First-principles data

| Compound | Case | Functional | Remark | Standard deviation of the whole ESR pattern from In, Ga and H hyperfine splittings [mT] | Standard deviation of the whole ESR pattern from In, Ga and H hyperfine splittings (without the nucleus that adds most) [mT] | Participation ratio of the spin (as a share of a cell of about 170 atoms) |
|---|---|---|---|---|---|---|
| low-density a-InGaZnO4 model with ρ = 5.53 g·cm⁻³ | O vacancy (charge +1; the missing O was bonded to 3 In; nearest metals In at 2.1 Å, In at 2.3 Å, In at 2.4 Å, Ga at 3.6 Å and Zn at 3.7 Å) | r2SCAN meta-GGA | not checked against measurements; a learned potential made the glass; this form is never the stable one in HSE06 | 514.1 | 31.7 | 0.043 |